[HSE06] orthorhombic CaCl5KRb2 [Immm]: calculated direct band gap = 5.75 eV, bandgap calculated with spin–orbit coupling (SOC) = 5.72 eV
[HSE06] KRaAmWO6 [F-43m]: calculated direct band gap = 2.28 eV
[r²SCAN+U] orthorhombic F6NpTl2 [Cmcm]: calculated direct band gap = 2.47 eV, bandgap calculated with spin–orbit coupling (SOC) = 2.28 eV
[r2SCAN] triclinic AgBiO5V [P-1]: calculated direct band gap = 0.73 eV, bandgap calculated with spin–orbit coupling (SOC) = 0.65 eV